Simulation summary

YNi2 in Fd-3m, r2SCAN structure by PBEsol + Boltzmann transport with a constant mean free path (remark: not checked against measurements) => transverse orbital magnetoresistance ratio averaged over three axes for field times mean free path of 100 T nm 3.1 %, transverse orbital magnetoresistance ratio averaged over three axes for field times mean free path of 1000 T nm 60 %, longitudinal orbital magnetoresistance Δρ/ρ at Bℓ = 100 T nm, averaged over three axes 0.68 %, longitudinal orbital magnetoresistance Δρ/ρ at Bℓ = 1000 T nm, averaged over three axes 9.3 %
SrNi5P3 in Cmcm, after r2SCAN structural relaxation, unit cell with a < c < b by PBEsol + Boltzmann transport with a constant mean free path (remark: not checked against measurements) => transverse orbital magnetoresistance ratio averaged over three axes for field times mean free path of 100 T nm 2.5 %, transverse orbital magnetoresistance ratio averaged over three axes for field times mean free path of 1000 T nm 61 %, longitudinal orbital magnetoresistance Δρ/ρ at Bℓ = 100 T nm, averaged over three axes 1.2 %, longitudinal orbital magnetoresistance Δρ/ρ at Bℓ = 1000 T nm, averaged over three axes 17 %
fcc lanthanum metal, at the r2SCAN equilibrium geometry by r2SCAN + Boltzmann transport with a constant mean free path (remark: not checked against measurements; the structure isn't fully relaxed; the lattice has imaginary phonons at 295 K in one or more functionals) => transverse orbital magnetoresistance ratio averaged over three axes for field times mean free path of 100 T nm 1.2 %, transverse orbital magnetoresistance ratio averaged over three axes for field times mean free path of 1000 T nm 33 %, longitudinal orbital magnetoresistance Δρ/ρ at Bℓ = 100 T nm, averaged over three axes 0.76 %, longitudinal orbital magnetoresistance Δρ/ρ at Bℓ = 1000 T nm, averaged over three axes 19 %
BaPb in Cmcm, r2SCAN structure, axes c < a < b by r2SCAN + SOC + Boltzmann transport with a constant mean free path (remark: not checked against measurements) => transverse orbital magnetoresistance ratio averaged over three axes for field times mean free path of 100 T nm 1.4 %, transverse orbital magnetoresistance ratio averaged over three axes for field times mean free path of 1000 T nm 88 %, longitudinal orbital magnetoresistance Δρ/ρ at Bℓ = 100 T nm, averaged over three axes 0.30 %, longitudinal orbital magnetoresistance Δρ/ρ at Bℓ = 1000 T nm, averaged over three axes 7.4 %
CaPb in P4/mmm, r2SCAN structure by PBEsol + Boltzmann transport with a constant mean free path (remark: not checked against measurements; the lattice has imaginary phonons at 295 K in one or more functionals) => transverse orbital magnetoresistance ratio averaged over three axes for field times mean free path of 100 T nm 1.3 %, transverse orbital magnetoresistance ratio averaged over three axes for field times mean free path of 1000 T nm 30 %, longitudinal orbital magnetoresistance Δρ/ρ at Bℓ = 100 T nm, averaged over three axes 0.39 %, longitudinal orbital magnetoresistance Δρ/ρ at Bℓ = 1000 T nm, averaged over three axes 10 %
LiPtGa2 in Fm-3m, at the r2SCAN equilibrium geometry by PBEsol + Boltzmann transport with a constant mean free path (remark: not checked against measurements) => transverse orbital magnetoresistance ratio averaged over three axes for field times mean free path of 100 T nm 0.97 %, transverse orbital magnetoresistance ratio averaged over three axes for field times mean free path of 1000 T nm 23 %, longitudinal orbital magnetoresistance Δρ/ρ at Bℓ = 100 T nm, averaged over three axes 1.1 %, longitudinal orbital magnetoresistance Δρ/ρ at Bℓ = 1000 T nm, averaged over three axes 22 %
ZrRhSn in P-62c, at the r2SCAN equilibrium geometry by LAK + Boltzmann transport with a constant mean free path (remark: not checked against measurements) => transverse orbital magnetoresistance ratio averaged over three axes for field times mean free path of 100 T nm 1.1 %, transverse orbital magnetoresistance ratio averaged over three axes for field times mean free path of 1000 T nm 47 %, longitudinal orbital magnetoresistance Δρ/ρ at Bℓ = 100 T nm, averaged over three axes 0.65 %, longitudinal orbital magnetoresistance Δρ/ρ at Bℓ = 1000 T nm, averaged over three axes 29 %
HfRhSi in Pnma, crystal structure from r2SCAN, cell edges b, a, c in order of increasing length by LAK + Boltzmann transport with a constant mean free path (remark: not checked against measurements) => transverse orbital magnetoresistance ratio averaged over three axes for field times mean free path of 100 T nm 1.1 %, transverse orbital magnetoresistance ratio averaged over three axes for field times mean free path of 1000 T nm 32 %, longitudinal orbital magnetoresistance Δρ/ρ at Bℓ = 100 T nm, averaged over three axes 0.52 %, longitudinal orbital magnetoresistance Δρ/ρ at Bℓ = 1000 T nm, averaged over three axes 14 %
La3Sn4 in Cmcm, r2SCAN-optimized geometry with lattice parameters a < b < c by PBEsol + Boltzmann transport with a constant mean free path (remark: not checked against measurements) => transverse orbital magnetoresistance ratio averaged over three axes for field times mean free path of 100 T nm 2.4 %, transverse orbital magnetoresistance ratio averaged over three axes for field times mean free path of 1000 T nm 47 %, longitudinal orbital magnetoresistance Δρ/ρ at Bℓ = 100 T nm, averaged over three axes 0.86 %, longitudinal orbital magnetoresistance Δρ/ρ at Bℓ = 1000 T nm, averaged over three axes 11 %
Ta5Sb4 in I4/m, r2SCAN structure by LAK + Boltzmann transport with a constant mean free path (remark: not checked against measurements) => transverse orbital magnetoresistance ratio averaged over three axes for field times mean free path of 100 T nm 3.1 %, transverse orbital magnetoresistance ratio averaged over three axes for field times mean free path of 1000 T nm 82 %, longitudinal orbital magnetoresistance Δρ/ρ at Bℓ = 100 T nm, averaged over three axes 2.2 %, longitudinal orbital magnetoresistance Δρ/ρ at Bℓ = 1000 T nm, averaged over three axes 51 %
Ta2Co in I4/mcm, at the r2SCAN equilibrium geometry by PBEsol + Boltzmann transport with a constant mean free path (remark: not checked against measurements) => transverse orbital magnetoresistance ratio averaged over three axes for field times mean free path of 100 T nm 1.9 %, transverse orbital magnetoresistance ratio averaged over three axes for field times mean free path of 1000 T nm 47 %, longitudinal orbital magnetoresistance Δρ/ρ at Bℓ = 100 T nm, averaged over three axes 1.1 %, longitudinal orbital magnetoresistance Δρ/ρ at Bℓ = 1000 T nm, averaged over three axes 25 %
YNiGa in Pnma, crystal structure from r2SCAN, cell edges b, a, c in order of increasing length by LAK + Boltzmann transport with a constant mean free path (remark: not checked against measurements) => transverse orbital magnetoresistance ratio averaged over three axes for field times mean free path of 100 T nm 2.1 %, transverse orbital magnetoresistance ratio averaged over three axes for field times mean free path of 1000 T nm 46 %, longitudinal orbital magnetoresistance Δρ/ρ at Bℓ = 100 T nm, averaged over three axes 1.3 %, longitudinal orbital magnetoresistance Δρ/ρ at Bℓ = 1000 T nm, averaged over three axes 25 %
CaBe2Ge2-type YIr2Si2, at the r2SCAN equilibrium geometry by r2SCAN + Boltzmann transport with a constant mean free path (remark: not checked against measurements) => transverse orbital magnetoresistance ratio averaged over three axes for field times mean free path of 100 T nm 1.5 %, transverse orbital magnetoresistance ratio averaged over three axes for field times mean free path of 1000 T nm 47 %, longitudinal orbital magnetoresistance Δρ/ρ at Bℓ = 100 T nm, averaged over three axes 0.47 %, longitudinal orbital magnetoresistance Δρ/ρ at Bℓ = 1000 T nm, averaged over three axes 8.3 %
LaPdSn in Pnma, r2SCAN structure, axes b < a < c by r2SCAN + Boltzmann transport with a constant mean free path (remark: not checked against measurements) => transverse orbital magnetoresistance ratio averaged over three axes for field times mean free path of 100 T nm 2.9 %, transverse orbital magnetoresistance ratio averaged over three axes for field times mean free path of 1000 T nm 60 %, longitudinal orbital magnetoresistance Δρ/ρ at Bℓ = 100 T nm, averaged over three axes 1.3 %, longitudinal orbital magnetoresistance Δρ/ρ at Bℓ = 1000 T nm, averaged over three axes 23 %
LaAu in Cmcm, r2SCAN structure, axes a < c < b by LAK + Boltzmann transport with a constant mean free path (remark: not checked against measurements) => transverse orbital magnetoresistance ratio averaged over three axes for field times mean free path of 100 T nm 1.7 %, transverse orbital magnetoresistance ratio averaged over three axes for field times mean free path of 1000 T nm 45 %, longitudinal orbital magnetoresistance Δρ/ρ at Bℓ = 100 T nm, averaged over three axes 0.73 %, longitudinal orbital magnetoresistance Δρ/ρ at Bℓ = 1000 T nm, averaged over three axes 16 %
Mg2Ni3P in R-3m, r2SCAN structure by HSE06 + Boltzmann transport with a constant mean free path (remark: not checked against measurements) => transverse orbital magnetoresistance ratio averaged over three axes for field times mean free path of 100 T nm 1.2 %, transverse orbital magnetoresistance ratio averaged over three axes for field times mean free path of 1000 T nm 38 %, longitudinal orbital magnetoresistance Δρ/ρ at Bℓ = 100 T nm, averaged over three axes 0.79 %, longitudinal orbital magnetoresistance Δρ/ρ at Bℓ = 1000 T nm, averaged over three axes 23 %
Fe3Al2Si4 in Cmcm, r2SCAN structure, axes a < c < b by HSE06 + Boltzmann transport with a constant mean free path (remark: not checked against measurements) => transverse orbital magnetoresistance ratio averaged over three axes for field times mean free path of 100 T nm 0.43 %, transverse orbital magnetoresistance ratio averaged over three axes for field times mean free path of 1000 T nm 30 %, longitudinal orbital magnetoresistance Δρ/ρ at Bℓ = 100 T nm, averaged over three axes 0.12 %, longitudinal orbital magnetoresistance Δρ/ρ at Bℓ = 1000 T nm, averaged over three axes 4.4 %
TaFeP in Pnma, crystal structure from r2SCAN, cell edges b, a, c in order of increasing length by PBEsol + Boltzmann transport with a constant mean free path (remark: not checked against measurements) => transverse orbital magnetoresistance ratio averaged over three axes for field times mean free path of 100 T nm 1.6 %, transverse orbital magnetoresistance ratio averaged over three axes for field times mean free path of 1000 T nm 57 %, longitudinal orbital magnetoresistance Δρ/ρ at Bℓ = 100 T nm, averaged over three axes 0.76 %, longitudinal orbital magnetoresistance Δρ/ρ at Bℓ = 1000 T nm, averaged over three axes 15 %
Re3As7 in Im-3m, r2SCAN structure by r2SCAN + SOC + Boltzmann transport with a constant mean free path (remark: not checked against measurements) => transverse orbital magnetoresistance ratio averaged over three axes for field times mean free path of 100 T nm 4.8 %, transverse orbital magnetoresistance ratio averaged over three axes for field times mean free path of 1000 T nm 150 %, longitudinal orbital magnetoresistance Δρ/ρ at Bℓ = 100 T nm, averaged over three axes 2.4 %, longitudinal orbital magnetoresistance Δρ/ρ at Bℓ = 1000 T nm, averaged over three axes 30 %
YNi4B in P6/mmm, r2SCAN structure by LAK + Boltzmann transport with a constant mean free path (remark: not checked against measurements) => transverse orbital magnetoresistance ratio averaged over three axes for field times mean free path of 100 T nm 2.9 %, transverse orbital magnetoresistance ratio averaged over three axes for field times mean free path of 1000 T nm 54 %, longitudinal orbital magnetoresistance Δρ/ρ at Bℓ = 100 T nm, averaged over three axes 1.6 %, longitudinal orbital magnetoresistance Δρ/ρ at Bℓ = 1000 T nm, averaged over three axes 26 %
ScCu2 in I4/mmm, at the r2SCAN equilibrium geometry by HSE06 + Boltzmann transport with a constant mean free path (remark: not checked against measurements) => transverse orbital magnetoresistance ratio averaged over three axes for field times mean free path of 100 T nm 0.45 %, transverse orbital magnetoresistance ratio averaged over three axes for field times mean free path of 1000 T nm 18 %, longitudinal orbital magnetoresistance Δρ/ρ at Bℓ = 100 T nm, averaged over three axes 0.20 %, longitudinal orbital magnetoresistance Δρ/ρ at Bℓ = 1000 T nm, averaged over three axes 9.9 %
IrSn4 in Ccce, r2SCAN structure, axes c < a < b by LAK + Boltzmann transport with a constant mean free path (remark: not checked against measurements) => transverse orbital magnetoresistance ratio averaged over three axes for field times mean free path of 100 T nm 2.7 %, transverse orbital magnetoresistance ratio averaged over three axes for field times mean free path of 1000 T nm 53 %, longitudinal orbital magnetoresistance Δρ/ρ at Bℓ = 100 T nm, averaged over three axes 1.4 %, longitudinal orbital magnetoresistance Δρ/ρ at Bℓ = 1000 T nm, averaged over three axes 18 %
ScOsB2 in Pnma, r2SCAN structure, axes b < a < c by PBEsol + Boltzmann transport with a constant mean free path (remark: not checked against measurements) => transverse orbital magnetoresistance ratio averaged over three axes for field times mean free path of 100 T nm 1.9 %, transverse orbital magnetoresistance ratio averaged over three axes for field times mean free path of 1000 T nm 52 %, longitudinal orbital magnetoresistance Δρ/ρ at Bℓ = 100 T nm, averaged over three axes 1.1 %, longitudinal orbital magnetoresistance Δρ/ρ at Bℓ = 1000 T nm, averaged over three axes 19 %
barium titanium selenide (BaTiSe3) in P6_3/mmc, at the r2SCAN equilibrium geometry by r2SCAN + Boltzmann transport with a constant mean free path (remark: not checked against measurements; without dispersion, so weakly bound layers or chains may lie too far apart) => transverse orbital magnetoresistance ratio averaged over three axes for field times mean free path of 100 T nm 5.6 %, transverse orbital magnetoresistance ratio averaged over three axes for field times mean free path of 1000 T nm 120 %, longitudinal orbital magnetoresistance Δρ/ρ at Bℓ = 100 T nm, averaged over three axes 2.6 %, longitudinal orbital magnetoresistance Δρ/ρ at Bℓ = 1000 T nm, averaged over three axes 33 %
LiPd2Sn in Fm-3m, r2SCAN structure by r2SCAN + Boltzmann transport with a constant mean free path (remark: not checked against measurements; the lattice has imaginary phonons at 295 K in one or more functionals) => transverse orbital magnetoresistance ratio averaged over three axes for field times mean free path of 100 T nm 0.79 %, transverse orbital magnetoresistance ratio averaged over three axes for field times mean free path of 1000 T nm 21 %, longitudinal orbital magnetoresistance Δρ/ρ at Bℓ = 100 T nm, averaged over three axes 0.13 %, longitudinal orbital magnetoresistance Δρ/ρ at Bℓ = 1000 T nm, averaged over three axes 4.3 %
Sr2N in R-3m, r2SCAN structure by r2SCAN + Boltzmann transport with a constant mean free path (remark: not checked against measurements; without dispersion, so weakly bound layers or chains may lie too far apart) => transverse orbital magnetoresistance ratio averaged over three axes for field times mean free path of 100 T nm 0.20 %, transverse orbital magnetoresistance ratio averaged over three axes for field times mean free path of 1000 T nm 15 %, longitudinal orbital magnetoresistance Δρ/ρ at Bℓ = 100 T nm, averaged over three axes 0.16 %, longitudinal orbital magnetoresistance Δρ/ρ at Bℓ = 1000 T nm, averaged over three axes 14 %
SrPdIn in Pnma, crystal structure from r2SCAN, cell edges b, a, c in order of increasing length by r2SCAN + Boltzmann transport with a constant mean free path (remark: not checked against measurements) => transverse orbital magnetoresistance ratio averaged over three axes for field times mean free path of 100 T nm 3.0 %, transverse orbital magnetoresistance ratio averaged over three axes for field times mean free path of 1000 T nm 76 %, longitudinal orbital magnetoresistance Δρ/ρ at Bℓ = 100 T nm, averaged over three axes 1.6 %, longitudinal orbital magnetoresistance Δρ/ρ at Bℓ = 1000 T nm, averaged over three axes 27 %
Ti2Rh6B in Fm-3m, at the r2SCAN equilibrium geometry by PBEsol + Boltzmann transport with a constant mean free path (remark: not checked against measurements) => transverse orbital magnetoresistance ratio averaged over three axes for field times mean free path of 100 T nm 0.80 %, transverse orbital magnetoresistance ratio averaged over three axes for field times mean free path of 1000 T nm 34 %, longitudinal orbital magnetoresistance Δρ/ρ at Bℓ = 100 T nm, averaged over three axes 0.24 %, longitudinal orbital magnetoresistance Δρ/ρ at Bℓ = 1000 T nm, averaged over three axes 5.7 %
LaNi2AsN in Cmcm, after r2SCAN structural relaxation, unit cell with a < c < b by PBEsol + Boltzmann transport with a constant mean free path (remark: not checked against measurements) => transverse orbital magnetoresistance ratio averaged over three axes for field times mean free path of 100 T nm 2.0 %, transverse orbital magnetoresistance ratio averaged over three axes for field times mean free path of 1000 T nm 47 %, longitudinal orbital magnetoresistance Δρ/ρ at Bℓ = 100 T nm, averaged over three axes 0.71 %, longitudinal orbital magnetoresistance Δρ/ρ at Bℓ = 1000 T nm, averaged over three axes 15 %
L12 ScPt3 in Pm-3m, r2SCAN structure by r2SCAN + Boltzmann transport with a constant mean free path (remark: not checked against measurements) => transverse orbital magnetoresistance ratio averaged over three axes for field times mean free path of 100 T nm 0.91 %, transverse orbital magnetoresistance ratio averaged over three axes for field times mean free path of 1000 T nm 27 %, longitudinal orbital magnetoresistance Δρ/ρ at Bℓ = 100 T nm, averaged over three axes 0.57 %, longitudinal orbital magnetoresistance Δρ/ρ at Bℓ = 1000 T nm, averaged over three axes 22 %
Ca5Pd6Ge6 in Im-3m, at the r2SCAN equilibrium geometry by r2SCAN + Boltzmann transport with a constant mean free path (remark: not checked against measurements) => transverse orbital magnetoresistance ratio averaged over three axes for field times mean free path of 100 T nm 2.6 %, transverse orbital magnetoresistance ratio averaged over three axes for field times mean free path of 1000 T nm 58 %, longitudinal orbital magnetoresistance Δρ/ρ at Bℓ = 100 T nm, averaged over three axes 1.4 %, longitudinal orbital magnetoresistance Δρ/ρ at Bℓ = 1000 T nm, averaged over three axes 14 %
Re3N in P-6m2, r2SCAN structure by HSE06 + Boltzmann transport with a constant mean free path (remark: not checked against measurements) => transverse orbital magnetoresistance ratio averaged over three axes for field times mean free path of 100 T nm 0.22 %, transverse orbital magnetoresistance ratio averaged over three axes for field times mean free path of 1000 T nm 9.5 %, longitudinal orbital magnetoresistance Δρ/ρ at Bℓ = 100 T nm, averaged over three axes 0.055 %, longitudinal orbital magnetoresistance Δρ/ρ at Bℓ = 1000 T nm, averaged over three axes 2.4 %